First-principles data

Fe4CoGa (P3m1) by r²SCAN -> maximum local moment m_max 2.92 μB, μ_0M 2.06 T, spin polarization ratio at the Fermi energy (absolute value) 49 %, energy gain of the FM state over the most stable alternative spin configuration 88 meV per magnetic atom
Li2Fe(CO3)2 (P21/c) by HSE06 -> maximum local moment m_max 3.45 μB, μ_0M 0.00 T, energy gain of the FM state over the most stable alternative spin configuration -2 meV per magnetic atom
NiGaCrO4 (P4122) by r2SCAN+U -> maximum local moment m_max 2.43 μB, μ_0M 0.00 T, energy gain of the FM state over the most stable alternative spin configuration -8 meV per magnetic atom
MgZr4Co2In4 (P2/m) by r²SCAN -> maximum local moment m_max 1.01 μB, μ_0M 0.02 T, spin polarization ratio at the Fermi energy (absolute value) 5 %, energy gain of the FM state over the most stable alternative spin configuration -26 meV per magnetic atom
MnPd15Sn4 (P4/mmm) by r²SCAN (remark: the magnetic order is undecided) -> maximum local moment m_max 4.21 μB, μ_0M 0.18 T, spin polarization ratio at the Fermi energy (absolute value) 6 %, energy gain of the FM state over the most stable alternative spin configuration 0.0 meV per magnetic atom
In3VO6 (R3) by r2SCAN+U -> maximum local moment m_max 1.56 μB, μ_0M 0.00 T, energy gain of the FM state over the most stable alternative spin configuration -2 meV per magnetic atom
TbCu(SO4)(OH)3 (Pnma) by r2SCAN+U (remark: 4f moments left out; the magnetic order is undecided) -> maximum local moment m_max 0.73 μB, μ_0M 0.08 T, energy gain of the FM state over the most stable alternative spin configuration 0.0 meV per magnetic atom
CsCrF4 (P-62m) by r2SCAN+U -> maximum local moment m_max 2.35 μB, μ_0M 0.00 T, energy gain of the FM state over the most stable alternative spin configuration -17 meV per magnetic atom